First-principles data

Crystal  System  Functional  Remark  Result
missing W atom near the interface between an amorphous HfO2 overlayer and monolayer WSe2  3.2 Å into monolayer WSe2 from interface 1, site bonded to 6 Se  r²SCAN+rVV10  one site in one model; the carrier is trapped on other atoms nearby; not converged with the cell's size; a broken-symmetry spin state; the same calculation in HSE06 missed its lab check  thermodynamic charge transition level ε(-2/-4) relative to the valence band maximum of monolayer WSe2 0.86 eV
V_O–F pair near the amorphous Al2O3/1L WSe2 heterointerface  1.7 Å deep in a-Al2O3, measured from interface 1  HSE06+D3(BJ)  one site in one model; this method missed its lab check  thermodynamic charge transition level ε(+1/0) relative to the valence band maximum of monolayer WSe2 1.63 eV